Compound & Symmetry & Case & Theory & Remark & Result \\
\hline
Fe6Ga & R-3m & (10-17) facet & r2SCAN meta-GGA & - & surface energy σ 2.25 J m⁻² \\
ordered ScSe0.25S0.75 & R-3m & - & r2SCAN+rVV10 & - & crystal density 4.05 g/cm3; energy of cohesion 5.68 eV per atom; total density of states (TDOS) at E_F 0.483 per eV per atom \\
CaGaGeH & P3m1 & (01-12) facet & r2SCAN meta-GGA & may be polar & surface energy σ 0.87 J m⁻² \\
Ti6Ga2C & P-3m1 & - & r2SCAN meta-GGA & - & G 74 GPa; elastic modulus 186 GPa \\
MgAgAs-type ScAuSn & - & - & HSE06 hybrid DFT & - & calculated minimum direct energy gap 1.68 eV; calculated fundamental gap including spin–orbit effects 0.16 eV \\
C6H7O2N3 & P2_12_12_1 & - & r2SCAN+D4 & - & magnetic moment 0.00 μB per atom \\
C14H12O3N4 & P2_1 & - & G0W0@r2SCAN & - & calculated smallest vertical QP gap minus fundamental QP gap (G₀W₀ without e–h interaction) 0.14 eV \\
half-Heusler LiMgSb & - & - & HSE06 hybrid DFT & - & calculated bandgap energy 1.66 eV \\
Cs2CaBr4 & I4/mmm & - & r2SCAN+rVV10 & - & E_f -2.19 eV per atom \\
GdFeSi & P4/nmm & - & r2SCAN meta-GGA & - & G 52 GPa; elastic modulus 129 GPa \\
MnCo2Ga3 & P4/mmm & - & r2SCAN, under hydrostatic pressure & - & bulk modulus K under hydrostatic loading 128 GPa \\
ScAl2CON & R3m & - & AFQMC on the volume (with the RPA's size correction and r2SCAN's curve) & - & V_0 (AFQMC) 11.21 Å³ per atom; B_AFQMC 190.9 GPa \\
Ti6C5 & C2/m & - & r2SCAN meta-GGA & - & incompressibility 215 GPa \\
Ba2MgP2 & Cmc2_1 & (021) facet & r2SCAN+rVV10 & may be polar & surface energy σ 0.79 J m⁻² \\
hexagonal Ge2Sb2Te5 & P-3m1 & - & r2SCAN+D4 & - & mean atomic volume 30.7 Å³ per atom \\
V8O & P4_2/mnm & - & HSE06 hybrid DFT & - & magnetic moment 0.11 μB per atom \\